Simulation summary

Formula & Space group & Case & Method & Remark & γ$_{surf}$ [J m-2] \\
\hline
Ag1 Cu8 (0001) & R$\bar{3}$, no. 148 & 12.5 Å slab & r2SCAN & - & 1.6 \\
Ba1 Ge2 Mn2 (100) & I4/mmm, no. 139 & 6.0 Å slab & PET-OMat-S (machine-learned potential) & - & 0.9 \\
Fe1 Mn1 Ni1 Pd1 (11$\bar{2}$0) & P3m1, no. 156 & 3.8 Å slab & r2SCAN & - & 1.8 \\
Ca3NiAl3Si2 & P-62m & (10-10) surface, 5.9 Å film & r2SCAN+rVV10 & - & 1.4 \\
SrCa4Au2 & P21/m & (001) surface, 8.1 Å film & HSE06 & doubtful: it includes the strain energy of another functional's geometry & 0.5 \\
Heusler ScPd2Sn & Fm-3m & (110) surface, 9.2 Å film & r2SCAN+SOC & - & 1.2 \\
Ge2 Ni2 Zr1 (100) & I4/mmm, no. 139 & 3.8 Å slab & PBEsol & - & 1.9 \\
calcium orthostannate (100) & Pbam, no. 55 & 5.7 Å slab & HSE06 & - & 1.7 \\
Ca1 La2 Pd2 (100) & P4/mbm, no. 127 & 11.9 Å slab & r2SCAN+SOC & doubtful: it includes the strain energy of another functional's geometry & 0.9 \\
In1 Pt5 (010) & C2/m, no. 12 & 8.5 Å slab & PET-MAD-S 1.6 (machine-learned potential) & - & 2.0 \\
Al1 Ni5 (001) & Pmmn, no. 59 & 9.9 Å slab & LDA & doubtful: it includes the strain energy of another functional's geometry & 3.1 \\
I5 In1 Tl4 (010) & Immm, no. 71 & 3.4 Å slab & r2SCAN+rVV10 & - & 0.2 \\
Ti1 W2 (001) & I4/mmm, no. 139 & 14.2 Å slab & EAM (force field) & - & 3.4 \\
Nb4AlC2As & P-6m2 & (11-20) surface, 8.0 Å film & AM05 & doubtful: it includes the strain energy of another functional's geometry & 2.7 \\
Mo1 Ti5 (001) & P$\bar{1}$, no. 2 & 13.2 Å slab & HSE06 & doubtful: it includes the strain energy of another functional's geometry & 2.1 \\
Al2 Ti1 (001) & Pmmn, no. 59 & 8.4 Å slab & r2SCAN & - & 1.6 \\
Zr4NS & I41md & (110) surface, 8.4 Å film & r2SCAN & - & 1.9 \\
Na2 Ni2 S4 Ti1 (010) & C2/m, no. 12 & 3.5 Å slab & HSE06 & doubtful: it includes the strain energy of another functional's geometry & 0.2 \\
Ge2 La2 O1 Y2 (100) & I4/mmm, no. 139 & 6.8 Å slab & HSE06 & doubtful: it includes the strain energy of another functional's geometry & 1.1 \\
ScPd5Ag2 & I4/mmm & (100) surface, 8.0 Å film & r2SCAN+D3(BJ) & - & 2.0 \\
Cr4 Mo1 (100) & I4/m, no. 87 & 16.1 Å slab & r2SCAN+rVV10 & - & 3.8 \\
As2 Cr1 Cu1 Sr1 (100) & I$\bar{4}$m2, no. 119 & 6.0 Å slab & HSE06 & doubtful: it includes the strain energy of another functional's geometry & 1.0 \\
Ga2 Ni5 Si1 (100) & I4/mmm, no. 139 & 3.6 Å slab & HSE06 & doubtful: it includes the strain energy of another functional's geometry & 1.6 \\
Mo3 Ta4 (0001) & R$\bar{3}$m, no. 166 & 6.5 Å slab & r2SCAN & - & 3.1 \\
Cu5 Ni1 (010) & Amm2, no. 38 & 6.3 Å slab & MACE-MPA-0 (machine-learned potential) & - & 1.6 \\
Ta2MnFe & Fm-3m & (110) surface, 4.3 Å film & PBEsol & - & 2.7 \\
As1 Ca1 Cu1 (11$\bar{2}$0) & P$\bar{6}$m2, no. 187 & 4.1 Å slab & r2SCAN & - & 1.0 \\
Rh1 Sn4 (010) & Ccce, no. 68 & 11.5 Å slab & LDA & doubtful: it includes the strain energy of another functional's geometry & 0.7 \\
lead polonide (001) & Fm$\bar{3}$m, no. 225 & 13.1 Å slab & WC & doubtful: it includes the strain energy of another functional's geometry & 0.2 \\
Au2 Nb2 V1 (001) & I4/mmm, no. 139 & 22.8 Å slab & PBEsol & - & 1.7 \\
Ag4 Au4 Pt1 (001) & I4/mmm, no. 139 & 4.1 Å slab & r2SCAN & - & 1.1 \\
Ag2 Ga1 Zn8 (100) & C2/m, no. 12 & 13.4 Å slab & HSE12 & doubtful: it includes the strain energy of another functional's geometry & 1.0 \\